Calculated properties

## Al,V-codoped polar orthorhombic HfO2 (Pca2₁) with 3.12% Al and 3.12% V on the cation sites, stress-free, one quasi-random Hf30AlVO64 cell, uniform polarization reversal through the tetragonal structure
r2SCAN meta-GGA results
remark: the same calculation in r2SCAN+rVV10 missed its lab check; the tetragonal structure is distorted; real films switch at far lower fields
E_c,int from the path's maximum slope, forward direction: 11.4 MV/cm
theoretical intrinsic coercivity from the steepest slope of the polarization-reversal path, backward: 12.3 MV/cm

## reactant-side complex (gas-phase ligand exchange, ScBr3 + Ga(CH3)3 → Sc(CH3)Br2 + Ga(CH3)2Br), singlet
ωB97X-D3(BJ) results
entropy change from the isolated reactants at 298 K and 1 bar: -149.9 J/(mol K)
net Hirshfeld charge on the first reactant moiety: -0.31 e

## ZrO2 in the tetragonal P42/nmc phase with 6.25% magnesium and 6.25% tungsten substitution on the cation sublattice, stress-free, one quasi-random Zr28Mg2W2O64 cell
HSE06 hybrid DFT results
remark: not checked against measurements; the tetragonal cell is distorted, and is tetragonal only on average
mean electronic dielectric constant: 4.63

## indium gallium zinc oxide (R3m), Ag substituting for Ga, ordered model, neutral, 1e20 defects/cm³, averaged over directions
PBEsol (partly with r²SCAN force constants) + T-matrix and Boltzmann transport results
remark: the same calculation in r2SCAN missed its lab check; the real, disordered material conducts heat much less well; probably a little high, from the phonon mesh
decrease in the lattice contribution to the thermal conductivity at 300 K: 19 %
excess thermal resistivity at 300 K: 10 m K/kW

## Co(CH2CHCH2)(CO)3* → Co(CH2CHCH2)(CO)2* + CO* on Cl-precovered, Si-terminated CoSi2(111) (8.1 Cl/nm²), 1.49 nm² cell
rev-vdW-DF2 results
remark: this method missed its lab check on clean surfaces' barriers; the layer rearranges into a higher form than its reference, and a lower one may exist; the barrier may be far too high, as the top wasn't joined to the reactant; any barrier to entering the layer is left out; no saddle, as the path falls straight to the products
apparent barrier along the proposed path, referenced to the gas-phase reactant: 0.11 eV

## purple plague (Fm-3m), free-standing (100) slab, 0.5 nm thick,, 3 atomic layers, both faces Al-terminated, 300 K, current along [001]
PBEsol on rescaled r²SCAN geometries results
remark: not checked against measurements
G_ball/W: 6.95 G₀/nm
Sharvin conductance per unit area: 1.08 ×10¹⁵ S/m²
ratio of ballistic conductance per cross-sectional area to that of the bulk: 1.45
conductivity relative to bulk at the same constant relaxation time: 1.26

## a-Ga2O3, Ga atom (neighbours O at 1.82, 1.83, 1.87 and 1.88 Å; nearest metal Ga at 2.99 Å; 4.13 Å from the defect) at an O vacancy with one H 3.0 Å away (charge 0; as H on metal; the missing O was bonded to 3 Ga; the metals nearest to the vacant site are Ga at 1.2 Å, Ga at 1.8 Å, Ga at 2.5 Å, Ga at 3.1 Å and Ga at 3.2 Å)
HSE06 on r²SCAN geometries results
remark: a learned potential made the glass; this form is never the stable one in HSE06
s-like net spin within the atom's PAW radius: 0.002 electrons
atomic p spin population (PAW sphere): 0.002 electrons
atomic d spin population ρ_d within the PAW radius: 0.001 electrons

## La,Ta-codoped polar orthorhombic HfO2 (Pca2₁) with 6.25% La and 6.25% Ta on the cation sites, (001) film at 0% biaxial strain, one quasi-random Hf28La2Ta2O64 cell, lowest unconstrained path found for polarization reversal in 32 formula units
HSE06 on r²SCAN+rVV10 geometries results
remark: not checked against measurements
activation barrier for ferroelectric switching: 43.7 meV per formula unit

## H2O* dissociation to OH* + H* on CH2CHCH2/Ir(111) with 2.9 CH2CHCH2 species/nm², 1.03 nm² cell
harmonic transition-state theory on r²SCAN+rVV10//rev-vdW-DF2 results
remark: the same calculation in rev-vdW-DF2 missed its lab check on clean surfaces' barriers
base-10 logarithm of the forward reaction rate constant in s⁻¹ at 200 °C: 6.0
base-10 logarithm of the forward reaction rate constant in s⁻¹ at 300 °C: 6.8
base-10 logarithm of the forward reaction rate constant in s⁻¹ at 400 °C: 7.3
common logarithm of the rate constant of the back reaction in s⁻¹ per site, at 300 °C and unit coverages: 6.4

## a-In-Ga-O (cation ratio In:Ga = 2:1), O atom (bonded to 1 In and 2 Ga; 3.30 Å from the defect) at an O vacancy (charge 0; the missing O was bonded to 2 In and 1 Ga; nearest metals Ga at 1.6 Å, In at 1.9 Å, In at 2.6 Å, Ga at 3.1 Å and In at 3.6 Å)
LAK on r²SCAN geometries results
remark: such values missed their lab check; a learned potential made the glass
¹⁷O NMR quadrupolar coupling parameter C_Q: 4.74 MHz

## β-Si3N4(0001) with 6.0 NH2/nm² and 6.0 NH/nm², band of the bend of NH bonded to two Si (2 modes per cell) at the reacting site before the step Ru(chd)(CO)3 → Ru(chd)(CO)2* + CO (chd = 1,3-cyclohexadiene), 1.5 nm² cell
r²SCAN+rVV10 results
remark: not checked against measurements
integrated IR absorption intensity per cell, polarised along the surface normal: 25 km/mol

## amorphous InGaZnO_x (In/Ga/Zn molar ratio 2/1/1), In atom (bonded to 6 O at 2.15 to 2.35 Å), defect-free, quenched sample 8
LAK on r²SCAN geometries results
remark: such values missed their lab check, which had only other elements; a learned potential made the glass
nuclear quadrupole interaction constant C_Q(¹¹⁵In): -132 MHz

## bare (110) face of InAs, surface As atom (bonded to H and 3 In; 0.4 Å below the adsorbate-free surface's top heavy atom) beside the adsorbed product of the step H2S → SH* + H* (H2S dissociates at a bond to H), coverage 0.64 per nm²
HSE06 ΔSCF on r²SCAN+rVV10 geometries results
remark: its lab check passed, but had no case like this; its calibration, in a metal, may not carry over; the product may have lower forms
binding energy E_b of the arsenic 3d5/2 level with respect to the vacuum level of the surface without adsorbates (calibrated to one measured line): 45.99 eV

## a-In-Ga-O (cation ratio In:Ga = 1:2), O atom (bonded to 1 In and 2 Ga; 3.38 Å from the defect) at interstitial H (charge +1; as a hydroxyl; nearest metals Ga at 2.4 Å, In at 2.6 Å, Ga at 3.1 Å, Ga at 3.2 Å and In at 3.2 Å)
LAK on r²SCAN geometries results
remark: such values missed their lab check; a learned potential made the glass; includes a lasting rearrangement of the glass
¹⁷O NMR quadrupolar coupling parameter C_Q: 5.19 MHz

## Al,Mo-codoped polar orthorhombic Hf0.5Zr0.5O2 (Pca2₁) with 12.5% Al and 6.25% Mo on the cation sites, stress-free, one quasi-random Hf13Zr13Al4Mo2O64 cell, uniform polarization reversal with oxygen crossing the cation planes, through Pbcm
DFT (PBEsol) results
remark: the same calculation in r2SCAN+rVV10 missed its lab check; real films switch at far lower fields
E_c,int from the path's maximum slope, forward direction: 15.3 MV/cm
theoretical intrinsic coercivity from the steepest slope of the polarization-reversal path, backward: 15.8 MV/cm

## reaction dmap* → CH3N(CH3)CH2C(CH3)O* + H* on Al-terminated NiAl(100), dmap: 1-dimethylamino-2-propoxide
harmonic transition-state theory on r²SCAN+rVV10//rev-vdW-DF2 results
remark: the same calculation in rev-vdW-DF2 missed its lab check on barriers; the barrier may be too low, as DFT didn't follow the whole path
base-10 logarithm of the forward reaction rate constant in s⁻¹ at 200 °C: 4.4
base-10 logarithm of the forward reaction rate constant in s⁻¹ at 300 °C: 6.0
base-10 logarithm of the forward reaction rate constant in s⁻¹ at 400 °C: 7.1
common logarithm of the rate constant of the back reaction in s⁻¹ per site, at 300 °C and unit coverages: 2.0

## clean Si0.25Ge0.75(001)-(2×1) surface, band of the symmetric C-H stretch of CH3 bonded to Si (one mode per cell) at the reacting site after the step SiH3CH3(g) → SiH2CH3* + H* (at the two atoms of one dimer (bare Si and bare Si)), 2.5 nm² cell
r²SCAN+rVV10 results
remark: not checked against measurements; the product may have lower forms
integrated IR absorption intensity per cell, polarised along the surface normal: 0.0 km/mol

## solid Eu(diglyme)(hfac)3, molecular crystal, space group P21/c, 4 formula units per primitive cell, an ordered model of a disordered crystal
rev-vdW-DF2 results
average Eu-O bond distance: 2.452 Å
shortest non-bonded F...H distance between molecules: 2.39 Å
shortest non-bonded O...H distance between molecules: 2.53 Å
closest approach of fluorine atoms in different molecules: 2.77 Å

## cubic diamond (carbon), As–N complex (As_C–N_C), charge +1, spin 1/2, about Cs symmetry, nucleus: C with 4 C at 1.48 to 1.55 Å, 1.48 Å from the atom with the most spin, mean of 2 alike
r²SCAN on HSE06 geometries results
spin density integrated over the atom's Voronoi cell: -0.005 electrons

## breaking of the germanium–germanium bond in GeH(GeH3)2-GeH3 (a molecular model of germanium) by the OH⁻ anion with the N(CH3)4⁺ cation in water, 3 further explicit waters, etchant at 1 mol/L, its parts already together, direct path with no adduct
LC-ωPBE-D3(BJ)/SMD//B3LYP-D4 results
remark: this method missed its lab check; no saddle was found, so a constrained structure stands in for it
G(TS1) − G(separated reactants) for Ge-O formation and Ge-Ge cleavage at 25 °C: 103.8 kJ mol⁻¹

## heavily doped InP (F-43m) with 1.56% substitution of In by Ga ([Ga] = 3.1×10²⁰ cm⁻³), periodic array of neutral dopants, at the undoped r2SCAN+rVV10 lattice, no spin-orbit coupling
r2SCAN meta-GGA results
remark: not checked against measurements
impurity potential seen by electrons 0.88 eV from E_C at a crystal momentum transfer of 0.93 Å⁻¹ (rms matrix element × V_cell): 60 eV Å³

## 4H-silicon carbide (P63mc), Cl–F complex (Cl_C–F_i), on the hexagonal site of C, net spin 0 μB at charge 0 and 1 μB at charge -1, in a metastable form at charge 0
HSE06 hybrid DFT results
generalised configuration coordinate offset ΔQ between the 0 and -1 charge states: 1.57 amu^½ Å
maximum atomic displacement between charge states 0 and -1: 0.25 Å

## rutile germanium dioxide (P42/mnm), Rh substituting for Ge, charge 0, spin 1/2, about D2h symmetry, nucleus: Ge with 6 O at 1.86 to 1.92 Å, 2.9 Å from the atom with the most spin, mean of 2 alike
DD-PBE0 on HSE06 geometries results
remark: the isotropic part lacks core polarization
isotropic ⁷³Ge hyperfine constant: 1.96 MHz
anisotropic ⁷³Ge hyperfine coupling constant b (A∥ = a + 2b): -0.07 MHz

## AlTa2C (P63/mmc), F bound to the Al vacancy
RPBE on rescaled r²SCAN geometries results
remark: not checked against measurements
log₁₀(N_vac/N_host) for a trapped F fraction of 0.5 at T = 100 °C: -15.7
log₁₀(N_vac/N_host) for a trapped F fraction of 0.5 at T = 400 °C: -9.1
log₁₀(N_vac/N_host) for a trapped F fraction of 0.5 at T = 800 °C: -6.0